reaction MoH(EtCp)* → MoH* + (EtCp)* on Mo(110); harmonic transition-state theory on optB88-vdW//rev-vdW-DF2 (remark: the same calculation in rev-vdW-DF2 missed its lab check on barriers; the saddle has no imaginary mode on a rigid slab); base-10 logarithm of the forward reaction rate constant in s⁻¹ at 200 °C 8.1; base-10 logarithm of the forward reaction rate constant in s⁻¹ at 300 °C 9.0; base-10 logarithm of the forward reaction rate constant in s⁻¹ at 400 °C 9.6; log10 of the reverse rate constant in s⁻¹ at 300 °C, per site at unit coverages 10.2
amorphous HfO2 surface with an OH density of 6.7 nm⁻², isopropanol adsorbed, 1.19 nm² cell; transition-state theory on ωB97M-V//r2SCAN+rVV10 (remark: not checked against measurements; one patch of a glass that a learned potential made); activation energy for molecular desorption from the Arrhenius equation at 250 °C 1.20 eV; common logarithm of k_des in s⁻¹ for the molecularly adsorbed species leaving intact at 150 °C 3.0; common logarithm of k_des in s⁻¹ for the molecularly adsorbed species leaving intact at 250 °C 5.7; common logarithm of k_des in s⁻¹ for the molecularly adsorbed species leaving intact at 350 °C 7.6; common logarithm of k_des in s⁻¹ for the molecularly adsorbed species leaving intact at 450 °C 8.9
amorphous-phase SiO2, one HCl molecule, at one cell's bottleneck, in a ring of 8 Si and 8 O atoms, centred 2.03 Å from the nearest atom of the undisturbed glass, closest contact H to O 1.91 Å; r2SCAN+rVV10 (remark: a learned potential made the glass); hop length 5.3 Å; largest net host-atom displacement for the hop across the barrier 0.5 Å; saddle-point energy of that single hop relative to its higher-energy endpoint (lower-precision settings) 1.07 eV; Em of that single hop from its lower-energy site (coarser settings) 1.62 eV
MgO in Fm-3m, Al on Mg's site next to a vacancy of Mg, in the lowest form on its migration path; PBEsol (remark: a rival form or path lies close; not checked against measurements); lowest principal value of the elastic dipole tensor for q = -1, EF = E_VBM (positive = expansive) -1.9 eV; middle eigenvalue of the elastic dipole tensor, charge state -1, EF at the valence band maximum (positive for lattice expansion) -1.9 eV; most positive principal value of the elastic dipole tensor for charge state -1, Fermi level pinned at the VBM (positive for an expansive defect) -0.7 eV
polar dissociation of S2Cl2(g) to SCl⁺ + SCl⁻ by electron collision, parent molecule: disulfur dichloride; ωB97M-V//ωB97X-D3(BJ) (remark: not checked against measurements); reaction threshold energy from thermochemistry at 0 K 9.73 eV
organosilicate glass (SiCOH) with one methyl group to three Si (modelled as Si30C10O55H30), reaction Si-CH3 + H2 → Si-H + CH4 of one molecule with one Si-CH3 bond, at one 1.84 Å bond picked for a low transition state, with the attacked Si bonded to 3 O and 1 C, and the leaving C to 3 H and 1 Si at angles of 109°, 110° and 115° to the bond; r2SCAN on r2SCAN+rVV10 geometries (remark: not checked against measurements; the glass is a bond-switching model); encounter complex energy relative to the infinitely separated molecule and glass 0.00 eV
the reaction SiH3Cl* → SiH3* + Cl* on Si-terminated tetragonal MoSi2(112) precovered with 12.1 O per nm², 1.24 nm² cell; r2SCAN+rVV10//rev-vdW-DF2 (remark: not checked against measurements; the surface itself rearranges; the layer has a lower arrangement that the search missed; may include a further rebuilding of the surface); ΔEr (each adsorbed species calculated separately) -0.18 eV
gas-phase reaction AlH2(OiPr) → AlH2 + OiPr; ωB97M-V//PBE0-D3(BJ) (remark: not checked against measurements); BDE_298 492.9 kJ mol⁻¹; reaction free energy at 298 K and 1 bar 444 kJ mol⁻¹; reaction free energy at 500 K and 1 bar 410 kJ mol⁻¹; reaction free energy at 700 K and 1 bar 376 kJ mol⁻¹
Si-Si bond cleavage in SiH2(SiH3)-SiH3 (a cluster model of silicon) by OH⁻ in aqueous solution, 3 further explicit waters, etchant at 1 mol/L, associative path; ωB97M-V/SMD//B3LYP-D4 (remark: this method missed its lab check; in ωB97M-V/SMD it lies below a neighboring minimum, so is no barrier from that side); ΔG(separated reactants → H-transfer TS3) at 25 °C 34.3 kJ mol⁻¹
TS2 for Si–O cleavage in Si(OH)3-OSiH3 (SiO2 cluster model) by F⁻ in water, 3 further explicit waters, etchant at 1 mol/L, associative path; at this point: Si-O breaks; ωB97M-V/SMD//B3LYP-D4; Si-O WBO (bond to leaving group) 0.20; IAO atomic charge at the Si centre 1.94 e; IAO-derived partial atomic charge on the O being displaced -1.04 e
splitting of a free SiFBr2 molecule into neutral SiFBr and Br fragments; B2GP-PLYP-D3(BJ)//ωB97X-D3(BJ) (remark: not checked against measurements); BDE at 0 K 2.10 eV
H_i defect in amorphous In-Zn oxide, cation ratio In:Zn = 1:1, 162-atom sample no. 4, Fermi level at the conduction band minimum, against ½H2; HISS (remark: a learned potential made the glass; the activation energy is too high, to judge by measurements; the highest saddle's energy is only estimated; corrected for the glass's own relaxation); sum of the lowest formation energy and the long-range migration barrier, charge +1 0.34 eV
the reaction CH2C(CH)CH* → CH2C(C)CH* + H* on Ru/Si-terminated CsCl-type RuSi(110); r2SCAN+rVV10//rev-vdW-DF2 (remark: not checked against measurements); ΔEr (each adsorbed species calculated separately) 0.42 eV
polar orthorhombic (Pca21) HfO2 with Mg on 3.12% of the cation sites and compensating vacancies on 1.56% of the O sites, (001) film at -1% biaxial strain, one quasi-random Hf31MgO63 cell, uniform polarization reversal through the tetragonal structure; PBEsol (remark: not checked against measurements); ferroelectric switching energy barrier 67.1 meV per formula unit; ΔE(reversed − initial), same dopant site occupancy 9.5 meV per formula unit; spontaneous polarisation along c, taken as half the switched charge 53.4 μC/cm2
amorphous InGaZnO4 of low density (5.53 g/cm³), Zn atom (bonded to 4 O; 3.57 Å from the defect) at an O vacancy holding one H (charge +1; as H on metal; the missing O was bonded to 1 In and 2 Zn; nearest metals Zn at 1.5 Å, Zn at 1.6 Å, In at 2.5 Å, Ga at 2.9 Å and Zn at 3.4 Å); r2SCAN (remark: not checked against measurements; a learned potential made the glass; without the cell's charged background, about 0.2 eV higher per unit of positive charge; with the core hole its sign may differ); initial-state ΔBE(Zn 1s) vs. the Zn mean in the defect-free film -0.49 eV; initial-state contribution to the Zn 1s binding energy shift, referenced to the same atom with no defect present -0.17 eV
R3m InGaZnO4 with Al substituted for 4% of the Zn atoms (4.9×10²⁰ cm⁻³), crystal with Ga and Zn in separate layers, periodic array of neutral dopants, at the undoped r2SCAN lattice, no spin-orbit coupling; LAK on r2SCAN geometries (remark: not checked against measurements); Fermi energy EF above the conduction-band minimum (CBM) 0.759 eV